DFT results

Task: estimate the r2SCAN+rVV10 result for a Ge dangling bond (backed by three Ge) near the interface of HfO2 on Ge(001) (0.7 Å into the Ge from interface 2, the lower (001) face of Ge against HfO2, total charge 0, reaction: Ge• + H2 → Ge-H + H) (remark: one path at one site in one model; the released atom ends up bonded, not free; an end point may not be fully relaxed; more than one step, with one saddle converged; not checked against measurements).
Answer: transition-state energy relative to the isolated neutral dangling bond and gas-phase H₂ 1.22 eV

Q: What does r2SCAN meta-GGA give for a cobalt dopant on an aluminum site in intermetallic Al₃Ti (I4/mmm) (the 2b Al site, D022 structure)?
A: The point-defect relaxation volume from a 256-site supercell calculation is -3.2 Å³, the minimum interatomic distance between the defect atom and Ti is 2.71 angstrom, the Bader charge of the Co defect atom is -0.80 e and the local magnetic moment of the Co defect atom, positive when parallel to the cell's total moment is 2.01 μ_B.

Task: estimate the r2SCAN+rVV10 result for the reaction Si-O + NH3 → Si-NH2 + H-O of one molecule with one Si-O bond in OSG (SiCOH) with one methyl group per three Si atoms (modeled as Si₃₀C₁₀O₅₅H₃₀) (at one 1.63 Å bond picked for a low transition state, with the attacked Si bonded to 4 O, and the leaving O to 2 Si at an angle of 126° to the bond) (remark: not checked against measurements; the glass is a bond-switching model).
Answer: energy of the unreacted molecule adjacent to the bond vs. the isolated molecule and guest-free glass -0.43 eV

Q: What does ωB97M-V/SMD//B3LYP-D4 give for the aqueous cleavage of the Si-O bond of Si(OSiH3)2(CH3)-OSiH3 (a cluster model of a low-k organosilicate) by H2O2 (keeping its O-O bond) (3 further explicit waters, etchant at 1 mol/L, associative path) (remark: this method missed its lab check)?
A: The gas-phase electronic contribution to ΔG‡ at 25 °C is -16.3 kJ mol⁻¹, the implicit-solvent correction to the activation free energy at 25 °C is 48.0 kJ mol⁻¹, the ZPE correction to the activation free energy at 25 °C is 13.3 kJ mol⁻¹, the thermal enthalpy term ΔH‡_therm of the Gibbs energy of activation at 25 °C is -7.4 kJ mol⁻¹ and the entropic barrier −TΔS‡ at 25 °C is 73.2 kJ mol⁻¹.